Hf6AgSb2(10-10) slab in P-62m, 6.7 Å film / HSE12s / workfunction 4.08 eV
ordered InAs0.4Sb0.6 in Imm2 / r2SCAN meta-GGA / formation energy -0.29 eV per atom
Si6CSn2Ge3 in C2 / r2SCAN meta-GGA / mean atomic volume 20.7 Å^3/atom
Ba8Sr6Ir in R-3, K substituting for Ba (12-fold site), 1 in 16 / HSE06 hybrid DFT / energy of substitution 0.21 eV
Sc2RuNi in Fm-3m / TM / average DOS within approximately ±0.4 eV of the Fermi level 0.449 states/eV per atom
In3Ga4AsSb6 in P1, neutral Sb vacancy (site 2 of 6), 28-atom cell, from the pure elements / HSE06 hybrid DFT (remark: doubtful: it includes the strain energy of another functional's geometry) / formation enthalpy 2.67 eV
Sn2Mo2S5Se3 in Cm, sheet, 1 layer / HISS / calculated VBM–CBM gap 1.13 eV
WSSe in Pm, nanosheet, 1 layer / rVV10 / E_vac − E_VBM 5.48 eV